Crystal & Symmetry & Method & Remark & Result & experiment \\
\hline
SrPbS₂ & P4/mmm, No. 123 & DFT (PBEsol) & - & theoretical density 5.717 g/cm^3; average nearest-neighbor distance 2.961 Å; cell length a 4.195 Å; c 5.923 Å; ⟨dNN⟩ (Pb site, 3-fold coordination) 2.963 Å & - \\
MgZn₄SeS₂Te₂ & Cm, No. 8 & HSE06 hybrid DFT & - & theoretical density 4.612 g/cm^3; average nearest-neighbor distance 2.439 Å; cell length a 13.64 Å; cell length b 4.126 Å; c 10.08 Å; interaxial angle β in the conventional cell 119.8 deg & - \\
MgIn₂GeO₆ & R3̄, No. 148 & HSE06 hybrid DFT & - & theoretical density 6.421 g/cm^3; average nearest-neighbor distance 1.955 Å; cell length a 5.312 Å; c 13.42 Å; ⟨dNN⟩ (In site, 3-fold coordination) 2.079 Å & - \\
La₂Rh₄CuNiB₂ & I4/mmm, No. 139 & r2SCAN meta-GGA & - & theoretical density 9.148 g/cm^3; average nearest-neighbor distance 2.269 Å; cell length a 6.042 Å; c 8.287 Å; ⟨dNN⟩ (Cu site, 2-fold coordination) 2.117 Å & - \\
Pb₃SnS₄ & P4/mmm, No. 123 & r2SCAN meta-GGA & - & theoretical density 6.890 g/cm^3; average nearest-neighbor distance 2.941 Å; cell length a 4.198 Å; c 11.88 Å; ⟨dNN⟩ (S site, 6-fold coordination) 2.969 Å & - \\
Sc₂YN₃ & Immm, No. 71 & DFT (PBEsol) & - & theoretical density 4.987 g/cm^3; average nearest-neighbor distance 2.257 Å; cell length a 3.250 Å; cell length b 4.629 Å; c 9.775 Å; ⟨dNN⟩ (Y site, 6-fold coordination) 2.348 Å & - \\
WRu₂Ni & P4/mmm, No. 123 & r2SCAN meta-GGA & - & theoretical density 13.88 g/cm^3; average nearest-neighbor distance 2.640 Å; cell length a 3.821 Å; c 3.643 Å; ⟨dNN⟩ (W site, 12-fold coordination) 2.660 Å & - \\
AuLaO₂ & P6₃/mmc, No. 194 & r2SCAN meta-GGA & - & theoretical density 9.550 g/cm^3; average nearest-neighbor distance 2.483 Å; cell length a 3.739 Å; c 10.57 Å; ⟨dNN⟩ (Au site, 6-fold coordination) 2.644 Å & - \\
Bi2OTe2 & Cmc21 & r2SCAN meta-GGA & - & theoretical density 7.676 g/cm^3; average nearest-neighbor distance 2.553 Å; cell length a 4.201 Å; cell length b 16.69 Å; c 8.507 Å; first-shell ⟨d⟩ at the Te site 3.337 Å & - \\
CdPtNiZn & I4̄m2, No. 119 & r2SCAN meta-GGA & - & theoretical density 12.33 g/cm^3; average nearest-neighbor distance 2.705 Å; cell length a 3.989 Å; c 7.307 Å; ⟨dNN⟩ (Cd site, 12-fold coordination) 2.743 Å & - \\
NaKO & R3m, No. 160 & DFT (PBEsol) & - & theoretical density 2.288 g/cm^3; average nearest-neighbor distance 2.453 Å; cell length a 3.959 Å; ⟨dNN⟩ (Na site, 3-fold coordination) 2.344 Å & - \\
SrPdZn4 & F-43m & r2SCAN meta-GGA & - & theoretical density 7.383 g/cm^3; average nearest-neighbor distance 2.742 Å; cell length a 7.428 Å; ⟨dNN⟩ (Zn site, 6-fold coordination) 2.626 Å & - \\
BaSnZnSb₂ & Cmc2₁, No. 36 & DFT (PBEsol) & - & theoretical density 6.247 g/cm^3; average nearest-neighbor distance 2.936 Å & - \\
V₂CSe₂ & R3̄m, No. 166 & r2SCAN+D3(BJ) & - & theoretical density 6.049 g/cm^3; average nearest-neighbor distance 2.241 Å; cell length a 3.110 Å; c 26.73 Å; ⟨dNN⟩ (V site, 3-fold coordination) 2.081 Å & - \\
Ta2Nb2GeSi & P4mm & r2SCAN meta-GGA & - & theoretical density 10.74 g/cm^3; average nearest-neighbor distance 2.616 Å; cell length a 3.727 Å; c 7.217 Å; ⟨dNN⟩ (Nb site, 8-fold coordination) 2.682 Å & - \\
Cs₅F₄I & C2/m, No. 12 & HSE06 hybrid DFT & - & theoretical density 4.066 g/cm^3; average nearest-neighbor distance 3.038 Å; cell length a 14.24 Å; cell length b 4.402 Å; c 12.47 Å; interaxial angle β in the conventional cell 115.0 deg & - \\
Na₂AgSn & F4̄3m, No. 216 & DFT (PBEsol) & - & theoretical density 5.212 g/cm^3; average nearest-neighbor distance 3.044 Å; cell length a 7.030 Å; ⟨dNN⟩ (Na site, 8-fold coordination) 3.044 Å & - \\
Zr₂ZnGe & P4/mmm, No. 123 & r2SCAN meta-GGA & - & theoretical density 7.177 g/cm^3; average nearest-neighbor distance 2.927 Å; cell length a 3.058 Å; c 7.931 Å; ⟨dNN⟩ (Ge site, 12-fold coordination) 2.966 Å & - \\
Ca₄Nb₂Se₉ & P6₃/m, No. 176 & DFT (PBEsol) & - & theoretical density 4.295 g/cm^3; average nearest-neighbor distance 2.613 Å; cell length a 7.019 Å; c 19.16 Å; first-shell ⟨d⟩ at the Se site 2.725 Å & - \\
Cd₃AsBr₃ & Pm, No. 6 & r2SCAN meta-GGA & - & theoretical density 4.499 g/cm^3; average nearest-neighbor distance 2.625 Å; cell length a 7.209 Å; cell length b 4.505 Å; c 7.424 Å; ⟨dNN⟩ (Cd site, 4-fold coordination) 2.689 Å & - \\
ZrZnAl₂ & P4/mmm, No. 123 & r2SCAN meta-GGA & - & theoretical density 5.230 g/cm^3; average nearest-neighbor distance 2.864 Å; cell length a 4.075 Å; c 4.026 Å; ⟨dNN⟩ (Zn site, 12-fold coordination) 2.870 Å & - \\
Ti₃Sn & Pmmn, No. 59 & r2SCAN meta-GGA & - & theoretical density 6.101 g/cm^3; average nearest-neighbor distance 2.838 Å; cell length a 4.754 Å; cell length b 5.709 Å; c 5.261 Å; ⟨dNN⟩ (Sn site, 12-fold coordination) 2.938 Å & Ti3Sn (P63/mmc): density = 6 g/cm³ \\
YMo2Al4 & I4/mmm & r2SCAN meta-GGA & - & theoretical density 5.361 g/cm^3; average nearest-neighbor distance 2.666 Å; cell length a 6.719 Å; c 5.334 Å; ⟨dNN⟩ (Mo site, 10-fold coordination) 2.754 Å & a = 6.748, c = 5.331 Å (YbMo2Al4 type) \\
TiAg₂In & Fm3̄m, No. 225 & r2SCAN meta-GGA & - & theoretical density 8.758 g/cm^3; average nearest-neighbor distance 2.856 Å; cell length a 6.596 Å; ⟨dNN⟩ (Ti site, 8-fold coordination) 2.856 Å & - \\
TiNb2Al9 & Fmmm & r2SCAN meta-GGA & - & theoretical density 4.190 g/cm^3; average nearest-neighbor distance 2.700 Å; cell length a 5.417 Å; cell length b 8.584 Å; c 16.24 Å; ⟨dNN⟩ (Ti site, 12-fold coordination) 2.815 Å & - \\
SnPb & P4/mmm, No. 123 & DFT (PBEsol) & - & theoretical density 9.564 g/cm^3; average nearest-neighbor distance 3.407 Å; average distance d_avg from Pb to the 12 nearest atoms 3.420 Å; average distance d_avg from Sn to the 12 nearest atoms 3.420 Å & - \\
InGa₆Sb₇ & R3m, No. 160 & r2SCAN meta-GGA & - & theoretical density 5.528 g/cm^3; average nearest-neighbor distance 2.664 Å; cell length a 4.379 Å; c 75.18 Å; ⟨dNN⟩ (Sb site, 4-fold coordination) 2.684 Å & - \\
Ta₂V₃N₅ & P6̄m2, No. 187 & r2SCAN meta-GGA & - & theoretical density 10.23 g/cm^3; average nearest-neighbor distance 2.111 Å; cell length a 2.831 Å; c 13.67 Å; ⟨dNN⟩ (V site, 6-fold coordination) 2.091 Å & - \\
Ca₃CuSn₂ & P4/mmm, No. 123 & r2SCAN meta-GGA & - & theoretical density 4.494 g/cm^3; average nearest-neighbor distance 3.201 Å; cell length a 3.552 Å; c 12.33 Å; ⟨dNN⟩ (Cu site, 8-fold coordination) 3.070 Å & - \\
FeGa₂Te₄ & P4̄2m, No. 111 & r2SCAN meta-GGA & not the ground state & theoretical density 5.447 g/cm^3; average nearest-neighbor distance 2.636 Å; cell length a 5.916 Å; c 6.148 Å; ⟨dNN⟩ (Te site, 3-fold coordination) 2.642 Å & - \\
SbB₃P₂As₂ & P3m1, No. 156 & r2SCAN meta-GGA & - & theoretical density 4.791 g/cm^3; average nearest-neighbor distance 2.079 Å; cell length a 3.234 Å; c 14.01 Å; ⟨dNN⟩ (Sb site, 4-fold coordination) 3.091 Å & - \\
Hg4SSe3 & R3m & r2SCAN meta-GGA & - & theoretical density 7.761 g/cm^3; average nearest-neighbor distance 2.634 Å; cell length a 4.326 Å; c 42.43 Å; ⟨dNN⟩ (Hg site, 4-fold coordination) 2.651 Å & - \\